DFT results

[hybrid DFT (HSE06)] wurtzite AlN, Zn_Al–H_i, spin-1/2 center with charge +1, near-Cs symmetry: net spin magnetization summed over all Al sites = 0.00 electrons, net spin magnetization summed over all H sites = 0.00 electrons, net spin magnetization summed over all N sites = 0.95 electrons, net spin magnetization summed over all Zn sites = 0.05 electrons
[hybrid DFT (HSE06)] sapphire (Al2O3), Re_Al defect, charge state +1, total spin 3/2, approximate point group C3: net spin magnetization summed over all Al sites = 0.06 electrons, net spin magnetization summed over all O sites = 0.68 electrons, net spin magnetization summed over all Re sites = 2.27 electrons